Computed values

* reaction Al(CH3CH(CH3)O)(CH3)* → Al(CH3CH(CH3)O)* + CH3* on Al-terminated γ-TiAl(110): harmonic transition-state theory on rev-vdW-DF2 (remark: this method missed its lab check on barriers) log10 of the forward rate constant in s⁻¹ (200 °C) 2.9, log10 of the forward rate constant in s⁻¹ (300 °C) 4.6, log10 of the forward rate constant in s⁻¹ (400 °C) 5.8, log10 of the backward rate constant in s⁻¹ (300 °C, per site at unit coverages) 11.2
* amorphous In2O3, O atom (bonded to 3 In; 3.27 Å from the defect) at interstitial H (charge -1; as H on metal; nearest metals In at 1.7 Å, In at 2.0 Å, In at 3.0 Å, In at 3.1 Å and In at 3.1 Å): r2SCAN (remark: not checked against measurements; a learned potential made the glass; usually not the lowest form at this charge; includes a lasting rearrangement of the glass; without the cell's charged background, about 0.2 eV higher per unit of positive charge; with the core hole its sign may differ) initial-state O 1s binding-energy shift (relative to its element's mean in the defect-free film) -0.38 eV, initial-state O 1s binding-energy shift (relative to the same atom without the defect) 0.10 eV
* the reaction NH3* + F* → NH2* + HF* on Mo/N-terminated β-Mo2N(001): rev-vdW-DF2 N-H distance in the transition state (breaking bond) 2.29 Å, H-F distance in the transition state (forming bond) 0.96 Å, magnitude of the transition state's imaginary frequency (rigid slab) 232 cm-1, net Bader charge on the adsorbate in the transition state -0.54 e, zero-point correction to the forward barrier -0.08 eV
* carbon in Fd-3m, (C_i–N_C) defect complex, in its lowest form at each charge: DD-r2SCAN lowest principal value of the elastic dipole (positive if it expands the crystal) (charge -1, Fermi level at the valence band top) 8.7 eV, middle principal value of the elastic dipole (positive if it expands the crystal) (charge -1, Fermi level at the valence band top) 13.3 eV, highest principal value of the elastic dipole (positive if it expands the crystal) (charge -1, Fermi level at the valence band top) 66.4 eV
* TaN in P-6m2, free-standing 0.43 nm thick (0001) film, 3 atomic layers, both faces Ta-terminated: r2SCAN (remark: this method missed its lab check on elements' work functions; magnetic here, unlike the bulk, perhaps spuriously) work function 4.99 eV
* diamond cubic silicon in Fd-3m, (Cu_i–Zn_Si) defect complex, charge +1, spin 1, about C3v symmetry, nucleus: Cu with 1 Zn at 2.34 Å and 6 Si at 2.55 to 2.58 Å, part of the defect, 2.58 Å from the atom with the most spin: r2SCAN on HSE06 geometries (remark: the ground state is unsure; probably depends on the cell's size) net spin on the atom (in its Voronoi cell) 0.091 electrons
* Zr atom adsorbed on the surface of a freestanding 1T-ZrSe2 monolayer: dielectric-dependent range-separated hybrid r2SCAN (remark: such values missed their lab check) transition level above valence band (0/-1) 1.34 eV, transition level below conduction band (0/-1) 0.48 eV, transition level relative to the vacuum level (0/-1) -5.15 eV, transition level above valence band (-1/-2) 1.58 eV, transition level below conduction band (-1/-2) 0.24 eV, transition level relative to the vacuum level (-1/-2) -4.91 eV
* gaseous MoCl3(OEt), name: trichloro(ethoxo)molybdenum: r2SCAN-D4//ωB97X-D3(BJ) (remark: not checked against measurements) vertical ionization energy 7.99 eV, adiabatic ionization energy 7.73 eV, vertical electron affinity 1.14 eV, adiabatic electron affinity 2.14 eV, anion vertical detachment energy 2.90 eV